Simulation summary

formula, space group, system, functional, remark, result
alpha-Cs3Sb2Cl9, P-3m1, "Ge substituting for Sb, 1 in 4", r²SCAN, -, lattice constant a 7.556 Å; lattice constant c 9.218 Å; mean dopant–neighbour distance over the 6 closest atoms 2.513 Å; relative change in mean atomic volume -3.094 %
CuZn₂Al, "Pmmn, no. 59", "(100) facet, 6.4 Å film", HISS, doubtful, workfunction 4.6 eV
SrGe₂P₂, "R3̄m, no. 166", "freestanding sheet, 2 layers", HISS, -, calculated VBM–CBM gap 0.4 eV
Au2Cu, I4/mmm, -, AM05, -, mean density of states in a window of roughly ±0.4 eV centred on EF 0.278 states/eV per atom
YSc₂Hf₃C₃N₃, "Cm, no. 8", -, PET-OMAD-S (machine-learned potential), -, V/N 12 Å³ per atom
Ca4PrB3O10, Cm, -, r²SCAN, -, largest single-site spin moment (m_max) 1.898 μB
Ni₇Cu₂, "P3̄1m, no. 162", "(112̄0) facet, 8.5 Å film", HSEsol, "doubtful: the cells may be in different spin or electronic states, so their differences needn't come from the stated change", mean density of states in a window of roughly ±0.2 eV centred on EF 0.239 states/eV per atom; spin polarisation in the vicinity of the Fermi level -22.87 %; largest single-site spin moment (m_max) 1.005 μB
Li₅PbNb₂O₈, "P2, no. 3", close pair, TM, "doubtful: the moment doesn't fit the electron count, so bands are partly filled on this k-mesh", M_tot per cell 0.667 μB; largest single-site spin moment (m_max) 0.110 μB
Nb₂Mo₃S₇Se₃, "Cm, no. 8", "neutral niobium on the molybdenum site (next to 3 S and 3 Se), 45-atom cell, from the pure elements", rVV10, -, E_form -0.6 eV
VCr₃, "P4/mmm, no. 123", "manganese-for-vanadium substitution, 1 in 8", HSEsol, -, mean density of states in a window of roughly ±0.4 eV centred on EF 0.408 states/eV per atom
BaRhTeO₆, "P312, no. 149", "(112̄0) facet, 10.5 Å film", GGA-PBEsol, -, net magnetization 0.0 Bohr magnetons per atom
Ti5In11, P4mm, -, OFR2, -, mean density of states in a window of roughly ±0.4 eV centred on EF 0.547 states/eV per atom